(100) BaGd₂O₄ surface (space group Pnma, orthorhombic) by DFT-r2SCAN → surface energy σ 0.93 J/m²
(011̄5) TlAg₂IO₆ surface (space group R3̄, rhombohedral) by r²SCAN+rVV10 → surface energy σ 0.95 J/m²
(311) Li₃NbTe₄ surface (space group P4̄3m, cubic) by r²SCAN+rVV10 (remark: perhaps lowered by a distortion) → surface energy σ 0.36 J/m²
(111) Co₃Rh surface (space group Fm3̄m, cubic) by DFT-r2SCAN (remark: perhaps lowered by a distortion) → surface energy σ 2.61 J/m²
(011) NaCr₂Tc₄O₅F₁₃ surface (space group C2, monoclinic) by r²SCAN+U (remark: may be polar) → surface energy σ 0.98 J/m²
(112) LaCoGe surface (space group I4₁md, tetragonal) by DFT-r2SCAN → surface energy σ 1.08 J/m²
Fe5Co3Al20 (space group Amm2), (100) surface by DFT-r2SCAN → surface energy σ 1.60 J/m²
(001) LiBe₄H₃(BH₄)₆ surface (space group P4̄, tetragonal) by DFT-r2SCAN → surface energy σ 0.10 J/m²
(201̄) K₃Sr₅Nb₄V₄O₂₄ surface (space group C2, monoclinic) by DFT-r2SCAN (remark: may be polar) → surface energy σ 1.13 J/m²
(100) MnCo₂As surface (space group I4̄, tetragonal) by DFT-r2SCAN (remark: perhaps lowered by a distortion) → surface energy σ 0.95 J/m²
(011̄2) Co₂Ni surface (space group P3̄m1, trigonal) by r²SCAN+rVV10 → surface energy σ 2.89 J/m²
(210) Ba₃GaAs₃ surface (space group Pnma, orthorhombic) by DFT-r2SCAN → surface energy σ 0.49 J/m²
(111) In₂SnTe surface (space group Pmma, orthorhombic) by DFT-r2SCAN → surface energy σ 0.34 J/m²
(11̄1) Sr₂FeRuO₆ surface (space group P1, triclinic) by DFT-r2SCAN (remark: may be polar) → surface energy σ 1.36 J/m²
(102) Au₃AsSe₄ surface (space group I4̄2m, tetragonal) by r²SCAN+D4 → surface energy σ 0.15 J/m²
Mn₃TeO₆ (manganese orthotellurate) (space group R3, rhombohedral), (112̄3) surface plane by r²SCAN+U → surface energy σ 0.88 J/m²
(101) Ta₄Ir₅As₅ surface (space group I4̄, tetragonal) by DFT-PBEsol (remark: may be polar) → surface energy σ 1.94 J/m²
(001) Ta₂₄Os₅Au₃ surface (space group P4/mmm, tetragonal) by DFT-r2SCAN → surface energy σ 2.67 J/m²
(001) MgZn₂BeTe₄ surface (space group I4̄, tetragonal) by DFT-r2SCAN → surface energy σ 0.45 J/m²
(211) Fe₁₃Sn₃ surface (space group Pm3̄m, cubic) by DFT-r2SCAN (remark: perhaps lowered by a distortion) → surface energy σ 1.76 J/m²
(303̄1) ScFeGe surface (space group P6̄2m, hexagonal) by DFT-r2SCAN → surface energy σ 1.73 J/m²
(010) ScMo₂Co₃Ge₃ surface (space group Imm2, orthorhombic), spin polarization neglected by r²SCAN+rVV10 (remark: may be polar) → surface energy σ 2.61 J/m²
(001) SrLa₅Ni₂N₆ surface (space group P4/nmm, tetragonal) by DFT-r2SCAN → surface energy σ 0.96 J/m²
(100) Cs₄Pt(N₃)₂ surface (space group I4̄2d, tetragonal) by r²SCAN+rVV10 → surface energy σ 0.27 J/m²
(111) A-site-ordered perovskite NdCu₃Fe₄O₁₂ surface by r²SCAN+U (remark: may be polar) → surface energy σ 1.65 J/m²
Be2PN3 (space group Cmc21), (010) surface by DFT-r2SCAN → surface energy σ 1.95 J/m²
SiI₃ (hexaiododisilane) (space group R3̄, rhombohedral), (011̄5) surface plane by DFT-r2SCAN → surface energy σ 0.03 J/m²
(103) NiTi₇N₈ surface (space group P2₁/m, monoclinic) by DFT-r2SCAN → surface energy σ 1.43 J/m²
(001) Hf₉Ta₁₀O₁₆H₁₃ surface (space group I4̄m2, tetragonal) by r²SCAN+rVV10 → surface energy σ 1.78 J/m²
(201) Ac₂O₂Se surface (space group Pnma, orthorhombic) by r²SCAN+rVV10 (remark: may be polar) → surface energy σ 1.08 J/m²
(311) MnBe₂ surface (space group Fd3̄m, cubic) by DFT-r2SCAN → surface energy σ 2.67 J/m²
ScAlO₃ (scandium aluminate) (space group Cmcm, orthorhombic), (132) surface plane by DFT-r2SCAN → surface energy σ 1.39 J/m²